DFT results

Task: estimate the HSE06 on r²SCAN+rVV10 geometries result for (B, Y) co-doped layered hexagonal AlN with 8.33% B and 8.33% Y on the cation sites, layers held flat (stress-free, one quasi-random Al40B4Y4N48 cell) (remark: not checked against measurements).
Answer: valence-band maximum relative to that of the wurtzite phase, aligned at the anions 0.83 eV and lowest unoccupied level relative to that of the wurtzite phase, aligned at the anions -0.07 eV

Q: What does HSE06 on r²SCAN+rVV10 geometries give for layered h-Al0.67Sc0.33N (constrained flat) doped with 4.17 cat.% Hf and with C on 4.17% of the anion sites (stress-free, one quasi-random Al30Sc16Hf2C2N46 cell) (remark: not checked against measurements)?
A: The valence-band maximum relative to that of the wurtzite phase, aligned at the anions is 0.80 eV and the lowest unoccupied level relative to that of the wurtzite phase, aligned at the anions is -0.62 eV.

Q: What does HSE06 on r²SCAN+rVV10 geometries give for B1-phase GaN with Li occupying 12.5% and Ti occupying 25% of cation sites (stress-free, one quasi-random Ga30Ti12Li6N48 cell) (remark: not checked against measurements)?
A: The valence-band maximum relative to that of the wurtzite phase, aligned at the anions is -0.05 eV and the lowest unoccupied level relative to that of the wurtzite phase, aligned at the anions is -0.63 eV.

Q: What does HSE06 on r²SCAN+rVV10 geometries give for cubic (zinc blende) Al0.67Sc0.33N with 4.17% cation substitution by Si and 4.17% anion substitution by C (stress-free, one quasi-random Al30Sc16Si2C2N46 cell) (remark: not checked against measurements)?
A: The valence-band maximum relative to that of the wurtzite phase, aligned at the anions is -0.40 eV and the lowest unoccupied level relative to that of the wurtzite phase, aligned at the anions is -0.51 eV.

Task: estimate the HSE06 on r²SCAN+rVV10 geometries result for rock salt Al0.75Sc0.25N with Mg on 4.17% of the cation sites and Hf on 4.17% of the cation sites (stress-free, one quasi-random Al32Sc12Hf2Mg2N48 cell) (remark: not checked against measurements).
Answer: valence-band maximum relative to that of the wurtzite phase, aligned at the anions 0.94 eV and lowest unoccupied level relative to that of the wurtzite phase, aligned at the anions -0.66 eV